Calculated properties

Na2SrSnI6 (space group R3), Se substituting for I (site 1 of 2), 1 in 18; r2SCAN+D3(BJ); net spin magnetic moment per cell 1 μB; largest local magnetic moment (spin contribution) 0.200 μB
Rh₃Pd(100) (space group I4/mmm, No. 139), 7.6 Å film; TASK; calculated electronic band gap 0.0 eV
post-perovskite NaZnF3 (space group Cmcm), neutral Na vacancy, 30-atom cell; DFT-r2SCAN (remark: doubtful); net spin magnetic moment per cell 0.996 μB
CaNiSb₂(100) (space group P4/nmm, No. 129), 10.8 Å film; DFT (LDA) (remark: doubtful); density of states within about 0.2 eV of the Fermi energy 0.672 states/eV per atom
W₂Se₃Te (space group Pm, No. 6), nanosheet, 1 layer; r2SCAN+D3(BJ); calculated electronic band gap 0.1 eV
Sc3Ta2NbC6 (space group C2/m), (010) surface, 14.3 Å film; DFT-HSE06; calculated electronic band gap 0.0 eV
AgZnAsO₄ (space group I-4, No. 82); DFT-PBEsol; bulk modulus 48 GPa
RbTlCdSe₂(010) (space group C2/m, No. 12), 6.6 Å film; DFT-HSE06; calculated smallest direct gap 2.353 eV